DFT results

In2Pd8Se (space group Immm) by r2SCAN meta-GGA -> E_f -0.39 eV atom⁻¹